Calculated properties

Within vdW-DF-cx, Mo$_2$Ir$_3$Zn in No. 123 is found to have a density of states within about 0.2 eV of the Fermi energy of 0.547 states/eV per atom.
Within TPSS, Rh$_3$Pb$_2$S$_2$ in No. 166 is found to have a density of states within about 0.2 eV of the Fermi energy of 0.542 states/eV per atom.
Within GGA-PBEsol, Co5Ni3 in Cmmm is found to have a density of states within about 0.2 eV of the Fermi energy of 1.095 states/eV per atom, an electron spin polarization in an energy window around E$_F$ of -71.80 % and a largest on-site spin moment of 1.635 Bohr magnetons.
Within r²SCAN, La5Ga4 in C2/m (on the lattice of La5Si4) is found to have a density of states within about 0.2 eV of the Fermi energy of 0.808 states/eV per atom.
Cr$_8$Ir in No. 139 (ε_[001] = +1.5%, uniaxial) was studied in r²SCAN, where its density of states within about 0.2 eV of the Fermi energy equals 0.931 states/eV per atom and its uniaxial stress (tension positive) equals 6.265 GPa.
Within GGA-PBEsol, TaMoRuRh$_5$ in No. 25 is found to have a density of states within about 0.2 eV of the Fermi energy of 0.564 states/eV per atom.
Within GGA-PBEsol, LuPt$_5$ in No. 191 is found to have a density of states within about 0.2 eV of the Fermi energy of 0.755 states/eV per atom.
Hf$_3$IrAg$_2$Al$_3$ in No. 189 (under 12 GPa pressure) was studied in LDA, where its density of states within about 0.2 eV of the Fermi energy equals 0.635 states/eV per atom.
InTaNi2 in P4/mmm was studied in mBEEF, where its density of states within about 0.2 eV of the Fermi energy equals 0.551 states/eV per atom and its mean magnitude of the group velocity on the Fermi surface equals 3.978 10⁵ m/s.
LiIrPb$_2$O$_6$ in No. 146 was studied in GGA-PBEsol, where its density of states within about 0.2 eV of the Fermi energy equals 0.425 states/eV per atom, its VRH shear modulus G equals 31.67 GPa, its isotropic Young's modulus in the Voigt–Reuss–Hill (VRH) scheme equals 81.55 GPa, its single-crystal elastic constant C11 equals 158.3 GPa, its single-crystal elastic constant C12 equals 75.01 GPa and its single-crystal elastic constant C13 equals 36.24 GPa.
Within HSE06, AuAg2SnBi in P3m1 is found to have a density of states within about 0.2 eV of the Fermi energy of 0.388 states/eV per atom.
CoPtNi$_2$Si$_4$ in No. 6 ([100] axis strained by +2%, remaining dimensions unchanged) was studied in MS2, where its density of states within about 0.2 eV of the Fermi energy equals 0.265 states/eV per atom.